Calculated properties

An ordered monolayer of the phosphonic acid C6H2F5O3P (R-PO(OH)2 → RPO3H* + ½ H2, R = pentafluorophenyl) on clean Ir(111) (grafting density 3.14 molecules/nm², 2 per simulation cell) was studied in rev-vdW-DF2, where its average number of bonds to the surface equals 2.5 per molecule and its average O(molecule)–Ir(surface) bond distance equals 2.24 angstrom.
An ordered monolayer of the carboxylic acid C7H6O2 (R-COOH → RCOO* + H*, R = phenyl, H* on a surface anion) on pristine RuO2(110) (grafting density 3.4 molecules/nm², 2 per simulation cell) was studied in rev-vdW-DF2 (remark: r2SCAN+rVV10's magnetism here may be an artefact; without spin, though the layer may be magnetic), where its average number of bonds to the surface equals 1.5 per molecule and its average O(molecule)–Ru(surface) bond distance equals 2.07 angstrom.
An ordered monolayer of the thiol C12H10S (R-SH → RS* + H*, R = biphenyl-4-yl, H* on a surface anion) on bare rutile TiO2(110) (5.23 molecules per nm², 2 per cell) was studied in rev-vdW-DF2 (remark: sensitive to the slab's thickness; not every molecule is bonded to the surface; protons moved, so the layer isn't quite the equation's product), where its average number of bonds to the surface equals 0.5 per molecule and its S(molecule)–Ti(surface) bond length equals 2.49 angstrom.